DFT results

According to TASK, interstitial H near the interface of orthorhombic Hf0.5Zr0.5O2(100) on amorphous Al2O3 (0.1 Å into the amorphous Al2O3 from interface 1, bonded to 1 O at charge +1, bonded to 2 Al at charge -1) (remark: one site in one model; its depth differs with its charge; the same calculation in HSE06 missed its lab check) has a transition level above valence band of orthorhombic Hf0.5Zr0.5O2 (+1/-1) of 3.42 eV. At the r2SCAN meta-GGA level, an O atom (bonded to 1 Ga and 2 Zn; 3.65 Å from the defect) at an O vacancy holding two H (charge +2; as one H on metal and a hydroxyl; the missing O was bonded to 2 Ga and 1 Zn; nearest metals Ga at 1.7 Å, Zn at 2.0 Å, Ga at 2.9 Å, Zn at 3.0 Å and Ga at 3.3 Å) in amorphous oxide of Ga and Zn in the atomic ratio 1:5 (remark: such values missed their lab check; a learned potential made the glass) shows a quadrupole coupling C_Q of ¹⁷O of 4.63 MHz and a field-gradient asymmetry η of 0.71. At the r2SCAN molecular dynamics level, one impact of a neutral 25 eV Ar atom on unpassivated a-Al2O3 (normal-incidence trajectory aimed 0.1 Å off the highest atom (O), 0.10 Å from O at the top and 1.49 Å from Al at depth 0.5 Å below the top, slab at 0 K, depths from the highest host atom, positive downward) (remark: the total energy wasn't well conserved; one trajectory, not a mean; a learned potential made the glass) shows a kinetic energy of the projectile (at 62.6 fs) of 0.40 eV, a kinetic energy of the projectile (at 103.8 fs) of 0.24 eV, a kinetic energy of the projectile (at 146.3 fs) of 0.40 eV, a kinetic energy of the projectile (at 186.8 fs) of 0.53 eV, a kinetic energy of the projectile (at 261.4 fs) of 0.63 eV and a kinetic energy of the projectile (at 297.4 fs) of 0.66 eV. At the optB88-vdW//rev-vdW-DF2 level, Ru(PF3)4 on the Al/Ru-terminated (110) surface of RuAl (remark: the same calculation in rev-vdW-DF2 missed its lab check; some starts fell apart, so it may be short-lived) shows a formation energy (against Ru(s), HF(g), PH3(g) and H2(g)) of -10.71 eV. At the DD-PBE0 on HSE06 geometries level, the F_C–Sc_Si center in 4H-silicon carbide (P63mc) (4H polytype, charge +1, spin 1/2, on the hexagonal site of C and the quasi-cubic site of Si, about Cs symmetry, nucleus: F with 2 Si at 1.88 to 1.89 Å and 1 Sc at 2.12 Å, part of the defect, 2.66 Å from the atom with the most spin) shows an isotropic ¹⁹F hyperfine coupling a of 817 MHz, an axial ¹⁹F hyperfine coupling b (A∥ = a + 2b) of 79.6 MHz and a net spin on the atom (in its Voronoi cell) of 0.106 electrons. According to r2SCAN meta-GGA, a Ga atom (bonded to 4 O; 3.27 Å from the defect) at an O vacancy (charge +2; the missing O was bonded to 3 Ga; nearest metals Ga at 1.6 Å, Ga at 2.5 Å, Ga at 2.7 Å, Ga at 3.2 Å and Ga at 3.3 Å) in Ga2O3 in the amorphous state (remark: not checked against measurements; a learned potential made the glass; without the cell's charged background, about 0.2 eV higher per unit of positive charge; with the core hole its sign may differ) has an initial-state Ga 1s binding-energy shift (relative to its element's mean in the defect-free film) of 0.29 eV and an initial-state Ga 1s binding-energy shift (relative to the same atom without the defect) of 0.09 eV. According to r2SCAN+rVV10, a single Bi adatom on uncoated InP(110) (unreacted with the surface) (remark: this method missed its lab check) has a binding energy against the free atom (positive if bound) of 1.86 eV. According to DD-PBE0 on HSE06 geometries, Ir on Sn's site in rutile SnO2 (P42/mnm) (charge +2, spin 1/2, about D2h symmetry, nucleus: Sn with 6 O at 2.05 to 2.12 Å, 3.22 Å from the atom with the most spin, mean of 2 alike) has a net spin on the atom (in its Voronoi cell) of -0.002 electrons.